Within DFT-PBEsol, Ag3Pd4(001) in I4/mmm, tetragonal (t_film = 14.0 Å) is found to have a density of states within about 0.2 eV of the Fermi level of 0.972 states/eV per atom.
Within DFT-PBEsol, Ag2LaY3(110) in P4/mmm, tetragonal (t_film = 5.1 Å) is found to have a density of states within about 0.2 eV of the Fermi level of 1.286 states/eV per atom.
Al3RhRu2(110) in P4/mmm, tetragonal (t_film = 6.3 Å) was studied in HISS+SOC, where its density of states within about 0.2 eV of the Fermi level equals 0.288 states/eV per atom.
Within DFT-HSE06, the (10-11) surface of SnTe2 in P-3m1 (9.3 Å film) is found to have a density of states within about 0.2 eV of the Fermi level of 0.666 states/eV per atom.